crystal; symmetry; system; theory; remark; result
Mg₂GaSbN₄; Pmn2₁; Na-for-Mg substitution (NaMg), 1 out of 8; r2SCAN; -; "total magnetic moment per cell 1 Bohr magnetons; maximum local spin moment 0.313 Bohr magnetons"
Nb₂Rh₂InSb; I4̄2d; neutral Rh-on-In antisite defect (RhIn), 24-atom supercell; r2SCAN; -; "total magnetic moment per cell 2.092 Bohr magnetons; maximum local spin moment 0.911 Bohr magnetons"
chalcopyrite CdSiAs2; I-42d; Zr substituting for Cd, 1 in 8; r2SCAN; -; "total magnetic moment per cell 2 Bohr magnetons; maximum local spin moment 0.895 Bohr magnetons"
ordered Cd₀.₁₂₅Zn₀.₈₇₅O; P3m1; neutral missing Zn atom (VZn) (site 3 of 7), 48-atom supercell; EV93; doubtful: the moment doesn't fit the electron count, so bands are partly filled on this k-mesh; "total magnetic moment per cell 1.368 Bohr magnetons; maximum local spin moment 0.292 Bohr magnetons"
FeAlF6; P-31c; neutral Al vacancy, 48-atom cell; PBEsol; -; "total magnetic moment per cell 27 Bohr magnetons; maximum local spin moment 3.466 Bohr magnetons"
RhAlCl6; -; Pt substituting for Rh in a sheet, 1 in 4; GAM; -; "total magnetic moment per cell 1 Bohr magnetons; maximum local spin moment 0.529 Bohr magnetons"
hexagonal La2O3; P-3m1; Br substituting for O (4-fold site), 1 in 27; HSE06; doubtful; total magnetic moment per cell 1 Bohr magnetons
Rb₄K₂Fe₂O₅; Cm; neutral missing O atom (VO) (site 2 of 3), 26-atom supercell; r2SCAN; doubtful; total magnetic moment per cell 0.000 Bohr magnetons
Hf₂Zr₂VN₅; R3̄m; B-for-N substitution (B(N)) (next to 3 Hf and 3 Zr), 1 out of 20; PBEsol; -; "total magnetic moment per cell 0.082 Bohr magnetons; maximum local spin moment 1.060 Bohr magnetons"
VW₄O₁₂; I4/mmm; neutral vanadium-on-W antisite defect, 34-atom supercell; HISS; -; "total magnetic moment per cell 6.819 Bohr magnetons; maximum local spin moment 1.842 Bohr magnetons"
baddeleyite TiO₂; -; As-for-Ti substitution (AsTi), 12.5% As substitution; r2SCAN; doubtful; total magnetic moment per cell 0.929 Bohr magnetons
palmierite-type Ba3Nb2O8; R-3m; Cs substituting for Ba (4-fold site), 1 in 6; HLE17; -; "total magnetic moment per cell 1 Bohr magnetons; maximum local spin moment 0.129 Bohr magnetons"
Mg3CdZn4S8; P3m1; neutral Mg vacancy (site 2 of 3), 64-atom cell; r2SCAN+D4; doubtful: the moment doesn't fit the electron count, so bands are partly filled on this k-mesh; "total magnetic moment per cell 1.661 Bohr magnetons; maximum local spin moment 0.365 Bohr magnetons"
Ga7P3As4; Imm2; neutral As vacancy (site 1 of 4), 28-atom cell; PBEsol; doubtful; "total magnetic moment per cell 0.422 Bohr magnetons; maximum local spin moment 0.039 Bohr magnetons"
Ba₃NiO₄; R3̄c; Ir-for-Ni substitution (IrNi), 1 out of 4; PBEsol; doubtful; total magnetic moment per cell 5 Bohr magnetons
HgZn₃S₃Se; P3m1; Ag-for-Hg substitution (AgHg) (next to 4 S), 12.5% Ag substitution; PBEsol+D3(BJ); doubtful; "total magnetic moment per cell 0.465 Bohr magnetons; maximum local spin moment 0.065 Bohr magnetons"
suredaite (PbSnS₃); -; Bi-for-Sn substitution (BiSn), 1 out of 8; vdW-DF-C09; doubtful; "total magnetic moment per cell 0.001 Bohr magnetons; maximum local spin moment 0.000 Bohr magnetons"
Sr4RuGaO8; Cmmm; neutral Sr interstitial, 28-atom cell; r2SCAN+D3(BJ)-ATM; not the ground state; "total magnetic moment per cell 4 Bohr magnetons; maximum local spin moment 1.198 Bohr magnetons"
Ca₃BPO₃; P6₃/mmc; neutral missing B atom (VB), 48-atom supercell; r2SCAN; doubtful; total magnetic moment per cell 1 Bohr magnetons
ordered Sr₀.₂₅Ca₀.₇₅O; Pm3̄m; Lu-for-Sr substitution (LuSr), 1 out of 4; SCAN; doubtful: the moment doesn't fit the electron count, so bands are partly filled on this k-mesh; "total magnetic moment per cell 0.777 Bohr magnetons; maximum local spin moment 0.035 Bohr magnetons"
K₆CuSi₂O₈; P1̄; S-for-O substitution (SO) (site 3 of 4), 12.5% S substitution; TASK; -; "total magnetic moment per cell 1 Bohr magnetons; maximum local spin moment 0.529 Bohr magnetons"
TaCl₄; C2/m; neutral native Ta interstitial (Taᵢ), 40-atom supercell; r2SCAN+D3(BJ); -; "total magnetic moment per cell 1 Bohr magnetons; maximum local spin moment 0.188 Bohr magnetons"
Nb₂MoO₈; P1; Zr-for-Nb substitution (ZrNb) (site 2 of 2), 1 out of 6; HSE06; doubtful; "total magnetic moment per cell 0.334 Bohr magnetons; maximum local spin moment 0.170 Bohr magnetons"
K₂TaNbO₆; Imm2; neutral missing O atom (VO) (site 2 of 3), 30-atom supercell; PBEsol; doubtful: the moment doesn't fit the electron count, so bands are partly filled on this k-mesh; "total magnetic moment per cell 0.865 Bohr magnetons; maximum local spin moment 0.098 Bohr magnetons"
AgAlSiS₄; I4̄; Sn-for-Al substitution (SnAl), 1 out of 5; HLE16; -; "total magnetic moment per cell 0.996 Bohr magnetons; maximum local spin moment 0.214 Bohr magnetons"
SrPb2O2Cl2; C2/m; neutral Sr vacancy, 28-atom cell; r2SCAN; -; "total magnetic moment per cell 2 Bohr magnetons; maximum local spin moment 0.275 Bohr magnetons"
SrMg₂H₆; P4/mmm; neutral missing H atom (VH) (site 3 of 3), 72-atom supercell; LDA; -; "total magnetic moment per cell 1 Bohr magnetons; maximum local spin moment 0.036 Bohr magnetons"
Ta₄Co₅Sb₅; I4̄; neutral missing Ta atom (VTa), 28-atom supercell; r2SCAN; doubtful: the moment doesn't fit the electron count, so bands are partly filled on this k-mesh; "total magnetic moment per cell 1.191 Bohr magnetons; maximum local spin moment 0.997 Bohr magnetons"
hcp Co; -; substitutional As dopant (AsCo), 1 out of 36; r2SCAN; doubtful; total magnetic moment per cell 60.37 Bohr magnetons
fergusonite YNbO₄; -; Al-for-Nb substitution (AlNb), 1 out of 4; PBEsol; -; "total magnetic moment per cell 2 Bohr magnetons; maximum local spin moment 0.439 Bohr magnetons"
Ca₃PBr₃; Pm3̄m; Cu-for-Ca substitution (CuCa), 4.76% Cu substitution; PBEsol+D3(BJ); doubtful: the moment doesn't fit the electron count, so bands are partly filled on this k-mesh; "total magnetic moment per cell 0.870 Bohr magnetons; maximum local spin moment 0.569 Bohr magnetons"
MgAl2GeN4; Pm; S substituting for N (next to 1 Al, 1 Ge and 2 Mg), 1 in 16; r2SCAN+D3(BJ)-ATM; -; "total magnetic moment per cell 1 Bohr magnetons; maximum local spin moment 0.144 Bohr magnetons"